According to r2SCAN+rVV10, CrTeSe4 [No. 10] has an exfoliation energy (E_exf) of 20.25 meV/Å^2. At the r²SCAN level, Ac2InTe (321) [No. 225] shows a WF of 3.04 eV. At the r²SCAN level, the (011) surface of Pd3P [Pnma] shows a WF of 4.89 eV. At the r²SCAN level, BaSr5O6 (131) [No. 12] shows a specific surface energy of 0.56 J/m^2.